ordered GaP0.4As0.6 in I-4m2 by GGA-PBE → conduction-band effective mass 0.08 m₀
Sn2GeSiO6 in R3 by GGA-PBE → conduction-band effective mass 0.84 m₀
ZrSiC2 in P6_3mc by GLLB-SC → conduction-band effective mass 0.32 m₀
Hg3Pb2S4Se in Imm2 by GGA-PBEsol → conduction-band effective mass 0.34 m₀
SnZrS2Se2 in P3m1 by LDA (remark: doubtful: the gap is so narrow that the bands may be inverted) → conduction-band effective mass 0.38 m₀
defect chalcopyrite Ga2ZnSe4 by LDA → conduction-band effective mass 0.12 m₀
PF5 in P6_3/mmc, [1-100], [0001] shear strain component = +4.5% by PBEsol+D3(BJ) → conduction-band effective mass 0.88 m₀
MnBr2 in C2/m, +1.6% biaxial strain in the (001) plane, other dimensions held by r2SCAN+rVV10 (remark: doubtful) → conduction-band effective mass 1.79 m₀
PbGeBr2I2 in R-3m by rev-vdW-DF2 → conduction-band effective mass 0.44 m₀
HfSiO4 in Pmc2_1 by optB86b-vdW → conduction-band effective mass 0.58 m₀
alpha-quartz SiO2 in P3221, +0.5% biaxial strain in the (0001) plane by LDA → conduction-band effective mass 0.50 m₀ [experiment: SiO2 (amorphous): electron mass = 0.5 m_e (film, tunnelling effective mass, thermally grown thin oxide, Fowler-Nordheim tunnelling)]
ordered CdS0.8Se0.2 in R3m, at a pressure of 6 GPa by vdW-DF-C09 → conduction-band effective mass 0.12 m₀
beta-Zr2N2S by GGA-PBE → conduction-band effective mass 0.43 m₀
MgZn3Te4 in P63mc by LDA → conduction-band effective mass 0.11 m₀
BAl2PAs2 in Imm2 by GGA-PBEsol → conduction-band effective mass 0.34 m₀
TiHfSr2O6 in P4/mmm by GGA-PBEsol (remark: doubtful) → conduction-band effective mass 0.65 m₀
ZnMgSi2N4 in P2_1, +1.6% uniaxial deformation along [100] by GGA-PBEsol → conduction-band effective mass 0.35 m₀
ordered ZrS0.25Se1.75 in C2 by GGA-PBE → conduction-band effective mass 1.01 m₀
Ga5InP3As3 in Cm, ε_biax = -2.25% in the (001) plane, all other strains zero by GGA-PBEsol → conduction-band effective mass 0.13 m₀
SnSe2, sheet by GGA-PBE → conduction-band effective mass 0.33 m₀
chalcopyrite InAgS2, ε_biax = -3% in the (110) plane by r2SCAN+rVV10 → conduction-band effective mass 0.13 m₀
PbSi7C8 in P3m1 by r²SCAN → conduction-band effective mass 0.41 m₀
Ga3InZn2O8 in R-3m by SCAN → conduction-band effective mass 0.24 m₀
MgCdSSe in P3m1, ε_biax = +1.5% in the (11-20) plane by GGA-PBEsol → conduction-band effective mass 0.16 m₀
ordered AlAs0.75Sb0.25 in Amm2 by GGA-PBEsol → conduction-band effective mass 0.14 m₀
α-LiBO2 by PW91 → conduction-band effective mass 0.62 m₀
cubic Cs3Sb, -2% uniaxial deformation along [110] by PBE+rVV10L → conduction-band effective mass 0.15 m₀
TcKO4 in I4_1/a, at a pressure of 3 GPa by mBJ → conduction-band effective mass 4.38 m₀
Pd3Nb2Se8 in Pbam by GGA-PBEsol → conduction-band effective mass 0.48 m₀
ordered Ga0.2Al0.8P in Cm, ε_biax = +1% in the (001) plane by GGA-PBEsol → conduction-band effective mass 0.34 m₀
AlBi3O6 in Cm by GGA-PBE → conduction-band effective mass 0.81 m₀
AlBN2 in Amm2 by rev-vdW-DF2 → conduction-band effective mass 0.44 m₀